DFT results

a-InGaO (In:Ga = 1:2), In atom (with a share of the trapped electrons; neighbours O at 2.11, 2.17, 2.19, 2.24 and 2.27 Å; nearest metal In at 2.75 Å; 6.0 Å from the defect) at an O vacancy holding one H (charge -1; as H on metal; the missing O was bonded to 4 Ga; nearest metals Ga at 1.7 Å, Ga at 2.0 Å, Ga at 2.2 Å, Ga at 2.2 Å and Ga at 3.3 Å) by LAK ΔSCF on r2SCAN geometries (remark: not checked against measurements; a learned potential made the glass; it may ionize in a larger cell; metals trap two of the electrons, and in HSE06 such forms are almost never as stable as charge +1; without the cell's charged background, about 0.2 eV higher per unit of positive charge) → In 3d core-level binding energy shift relative to the In average in the defect-free film -1.05 eV
low-density non-crystalline InGaZnO₄ (mass density 4.75 g/cm³), In atom (with a share of the trapped electrons; neighbours O at 2.19 and 2.44 Å; nearest metal Zn at 3.35 Å; 2.91 Å from the defect) at an O vacancy holding one H (charge -1; as H on metal; the missing O was bonded to 3 In; nearest metals In at 2.0 Å, In at 2.6 Å, In at 2.9 Å, Zn at 3.1 Å and In at 3.6 Å) by LAK ΔSCF on r2SCAN geometries (remark: not checked against measurements; a learned potential made the glass; metals trap two of the electrons, and in HSE06 such forms are almost never as stable as charge +1; without the cell's charged background, about 0.2 eV higher per unit of positive charge) → In 3d core-level binding energy shift relative to the In average in the defect-free film 0.21 eV
amorphous In-Ga oxide (In:Ga = 1:1), In atom (with a share of the trapped electrons; neighbours O at 2.08, 2.14, 2.19 and 2.21 Å; nearest metal In at 2.93 Å; 2.53 Å from the defect) at interstitial H (charge -1; as a hydroxyl; nearest metals Ga at 2.3 Å, In at 2.5 Å, In at 2.7 Å, In at 2.7 Å and In at 2.9 Å) by LAK ΔSCF on r2SCAN geometries (remark: not checked against measurements; a learned potential made the glass; metals trap two of the electrons, and in HSE06 such forms are almost never as stable as charge +1; without the cell's charged background, about 0.2 eV higher per unit of positive charge) → In 3d core-level binding energy shift relative to the In average in the defect-free film -0.49 eV
a-InGaO (In:Ga = 3:1), In atom (with a share of the trapped electrons; neighbours O at 2.11, 2.12 and 2.13 Å; nearest metal Ga at 2.59 Å; 3.33 Å from the defect) at interstitial H (charge -1; as a hydroxyl; nearest metals Ga at 2.5 Å, In at 2.6 Å, In at 2.9 Å, Ga at 3.0 Å and In at 3.1 Å) by LAK ΔSCF on r2SCAN geometries (remark: not checked against measurements; a learned potential made the glass; metals trap two of the electrons, and in HSE06 such forms are almost never as stable as charge +1; without the cell's charged background, about 0.2 eV higher per unit of positive charge) → In 3d core-level binding energy shift relative to the In average in the defect-free film -0.33 eV